{"formula": "ordered Zr0.5Ti0.5Si2", "sg": "Amm2", "case": "neutral Si-site vacancy (site 3 of 4), 54-atom cell, from the pure elements", "xc": "PET-OMat-S (machine-learned potential)", "ΔE_f [eV]": 1.41}
{"formula": "InBP2", "sg": "R3m", "case": "neutral P-on-In antisite, 28-atom cell, from the pure elements", "xc": "r2SCAN+rVV10", "ΔE_f [eV]": -0.23}
{"formula": "MoS2Se2Ti", "sg": "P3m1", "case": "neutral Se-on-Mo antisite, 24-atom cell, from the pure elements", "xc": "r2SCAN", "remark": "doubtful: it includes the strain energy of another functional's geometry", "ΔE_f [eV]": 5.20}
{"formula": "SnSi3CGe3", "sg": "P3m1", "case": "neutral Ge-on-Sn antisite, 32-atom cell, from the pure elements", "xc": "r2SCAN", "remark": "doubtful: it includes the strain energy of another functional's geometry", "ΔE_f [eV]": 0.59}
{"formula": "graphite (C)", "sg": "P63/mmc", "case": "neutral C vacancy (site 2 of 2), under +3% of biaxial strain in the (0001) plane, 48-atom cell, from the pure elements", "xc": "SevenNet-l3i5 (machine-learned potential)", "remark": "doubtful: it includes the strain energy of another functional's geometry", "ΔE_f [eV]": 6.76}
{"formula": "ordered Ta0.25Nb0.75As0.25P0.75", "sg": "Pmm2", "case": "neutral Nb-site vacancy (next to 4 As and 2 P), 32-atom cell, from the pure elements", "xc": "SevenNet-l3i5 (machine-learned potential)", "ΔE_f [eV]": 2.15}
{"formula": "ordered Zr0.5Ti0.5SeTe", "case": "neutral Te-site vacancy (next to 2 Ti and 1 Zr) in a sheet, 36-atom cell, from the pure elements", "xc": "MACE-MPA-0 (machine-learned potential)", "ΔE_f [eV]": 1.11}
{"formula": "Cd4Mg2S5Te", "sg": "P3m1", "case": "neutral S self-interstitial, 48-atom cell, from the pure elements", "xc": "r2SCAN", "remark": "doubtful: it includes the strain energy of another functional's geometry", "ΔE_f [eV]": 1.30}